Computed values

PBEsol on r2SCAN+rVV10 geometries run on ferroelectric o-phase (Pca21) Hf₀.₅Zr₀.₅O₂ (001) layer between two grounded Ti-terminated TiN (111) contacts, 8 cation planes thick, ordered alloy, rock-salt TiN strained to fit the film, abrupt single-domain model, polarization counted from cubic fluorite, polarized from bottom to top, with one added H atom between cation planes 6 and 7 from the bottom, one per 79 Å², neutral cell (remark: not checked against measurements; the film became distorted at an interface) finished: added-H formation energy with H₂ at 0 K as reference, no corrections = -0.16 eV
spin-polarized r2SCAN+rVV10 on geometries relaxed without spin run on wurtzite Al₀.₆₇Sc₀.₃₃N(0001) film sandwiched between two Pt(111) electrodes under short-circuit boundary conditions, 8 cation planes thick, ordered alloy with zigzag chains of the rarer cation, fcc Pt strained to fit the film, abrupt single-domain model, polarized from bottom to top, with one added H atom in the layer of cation plane 2 from the bottom, one per 55 Å², neutral cell (remark: not checked against measurements) finished: added-H formation energy with H₂ at 0 K as reference, no corrections = 0.25 eV